DFT results

DFT (r2SCAN) run on MgS in R3m finished: αe = 0.897, polaronic binding energy of a conduction electron = 49 meV, electron polaron effective mass = 0.33 m_e, effective LO phonon energy ħω_LO = 54 meV
r2SCAN+rVV10 and r2SCAN run on stibnite Sb2S3 in Pnma finished: αe = 1.45, polaronic binding energy of a conduction electron = 36 meV, electron polaron effective mass = 0.71 m_e, hole–LO-phonon Fröhlich coupling αh = 1.41, polaron binding energy Ep (holes) = 36 meV, hole-polaron mass m_pol = 0.85 m_e
r2SCAN+rVV10 and r2SCAN run on AgC3O2N4H3 in P-1 finished: αe = 6.88, effective LO phonon energy ħω_LO = 21 meV
DFT (r2SCAN) run on CaZnGeO₄ in Cmcm finished: αe = 1.67, polaronic binding energy of a conduction electron = 106 meV, electron polaron effective mass = 0.47 m_e, hole–LO-phonon Fröhlich coupling αh = 5.37, polaron binding energy Ep (holes) = 375 meV, effective LO phonon energy ħω_LO = 62 meV